formula, symmetry, theory, volume per atom [Å^3/atom]
CsSnAs3O6, "R3, no. 146", r2SCAN, 24.3
BaNb6O16, "Amm2, no. 38", r2SCAN, 13.2
CsCuTeO3, "P2_1/m, no. 11", r2SCAN, 21.2
Y4SiBi2Br, "I4/mmm, no. 139", r2SCAN, 29.0